{"formula": "α-cristobalite SiO2(101) with 4.9 single silanols per nm²", "case": "band of the bend of CH bonded to two C (mixed with the C-C stretch of CH bonded to two C; the 3rd highest in wavenumber of 7 such; one mode per cell) at the reacting site after the step O-H* + SiPh(OMe)3 → O-SiPh(OMe)2* + MeOH, 1.6 nm² cell", "xc": "DFT-PBEsol", "remark": "such values missed their lab check in r2SCAN+rVV10; the product may have lower forms", "ν̃_harm [1/cm]": 1070}
{"formula": "otherwise H-saturated Si(110) surface", "case": "band of the Si-Cl stretch of Cl bonded to Si (mixed with the motion of the slab's own bonds; one mode per cell) at the reacting site after the step SiHCl3(g) → SiHCl2* + Cl* (at two bonded surface atoms (bare Si and bare Si)), 1.3 nm² cell", "xc": "rev-vdW-DF2", "remark": "the product may have lower forms", "ν̃_harm [1/cm]": 495}